{"compound": "Sr2AlBiO6", "space_group": "I4/m", "method": "AK13", "electron effective mass [mₑ]": 0.42}
{"compound": "LiSbTe2", "space_group": "R-3m", "method": "HSE06", "electron effective mass [mₑ]": 0.17}
{"compound": "ScKTe2", "space_group": "R3m, rhombohedral", "method": "mBEEF", "electron effective mass [mₑ]": 0.94}
{"compound": "LaAg5F8", "space_group": "I-4m2, tetragonal", "method": "PBEsol", "electron effective mass [mₑ]": 0.65}
{"compound": "BaSr2CaS4", "space_group": "Cmmm, orthorhombic", "method": "HSE06", "remark": "doubtful", "electron effective mass [mₑ]": 0.42}
{"compound": "CsLiCdS2", "space_group": "P3m1, trigonal", "method": "LDA", "electron effective mass [mₑ]": 0.21}
{"compound": "KAgTe", "space_group": "P-6m2, hexagonal", "method": "PBEsol", "remark": "doubtful: the gap is so narrow that the bands may be inverted", "electron effective mass [mₑ]": 0.06}
{"compound": "Al4Se3SH4", "space_group": "P1", "method": "optB88-vdW", "remark": "doubtful", "electron effective mass [mₑ]": 0.74}
{"compound": "BeCd2S2Se", "space_group": "Imm2, orthorhombic", "method": "vdW-DF2", "electron effective mass [mₑ]": 0.13}
{"compound": "Y2Cl3I3", "space_group": "P-6, hexagonal", "method": "PBEsol", "electron effective mass [mₑ]": 0.93}
{"compound": "MgSb2O6", "space_group": "C2/m, monoclinic", "method": "HISS+SOC", "electron effective mass [mₑ]": 0.36}
{"compound": "Cu2CdSiSSe3", "space_group": "Cm, monoclinic", "method": "PBEsol", "electron effective mass [mₑ]": 0.09}
{"compound": "Al2VAsO8", "space_group": "F-43m", "method": "AM05", "electron effective mass [mₑ]": 0.41}
{"compound": "Ge4SSeTe2", "space_group": "R3m, rhombohedral", "method": "HLE17", "electron effective mass [mₑ]": 0.26}
{"compound": "RbLiHgTe2", "space_group": "I-4m2", "method": "PBEsol", "electron effective mass [mₑ]": 0.09}
{"compound": "Ag2ScAlO4", "space_group": "P-3m1, trigonal", "system": "1 + 1 superlattice", "method": "AM05", "electron effective mass [mₑ]": 0.48}
{"compound": "Sb2OSeS", "space_group": "P1, triclinic", "method": "r2SCAN+D3(BJ)", "electron effective mass [mₑ]": 0.22}
{"compound": "ScCuOS", "space_group": "R-3m, rhombohedral", "method": "r2SCAN", "electron effective mass [mₑ]": 1.33}
{"compound": "BVO4", "space_group": "I41/amd, tetragonal", "method": "PBEsol", "electron effective mass [mₑ]": 3.47}
{"compound": "MgZnSi2P4", "space_group": "Cm", "method": "vdW-DF2", "electron effective mass [mₑ]": 0.36}
{"compound": "Ba3SiSeS3O", "space_group": "R3m, rhombohedral", "method": "LDA", "electron effective mass [mₑ]": 0.69}
{"compound": "CaHfSe3", "space_group": "P-1, triclinic", "method": "AM05", "remark": "doubtful", "electron effective mass [mₑ]": 0.30}
{"compound": "Al2TeSeAt2", "space_group": "P-1, triclinic", "method": "HSE06+D3(BJ)", "remark": "doubtful", "electron effective mass [mₑ]": 0.36}
{"compound": "Li2CS3", "space_group": "P21/m, monoclinic", "method": "vdW-DF2", "remark": "doubtful", "electron effective mass [mₑ]": 1.30}
{"compound": "AlGa2PSb2", "space_group": "I-4m2", "method": "HLE17", "electron effective mass [mₑ]": 0.06}
{"compound": "CsRbSiH6", "space_group": "F-43m", "method": "LDA", "electron effective mass [mₑ]": 0.42}
{"compound": "B4NP2As", "space_group": "Pm, monoclinic", "method": "HSE06", "remark": "doubtful", "electron effective mass [mₑ]": 0.50}
{"compound": "Ba2SrTiSn2O9", "space_group": "P-3m1, trigonal", "method": "r2SCAN+D3(BJ)-ATM", "electron effective mass [mₑ]": 0.98}
{"compound": "NaBC", "space_group": "P-6m2", "method": "PBEsol", "electron effective mass [mₑ]": 0.33}
{"compound": "ScNbO4", "space_group": "C2/c, monoclinic", "method": "vdW-DF2", "electron effective mass [mₑ]": 1.53}
{"compound": "Na2LiIrBr6", "space_group": "P-3m1, trigonal", "method": "PBEsol", "electron effective mass [mₑ]": 0.89}
{"compound": "Rb2PdF3Cl", "space_group": "Amm2, orthorhombic", "method": "PBEsol", "remark": "doubtful", "electron effective mass [mₑ]": 2.03}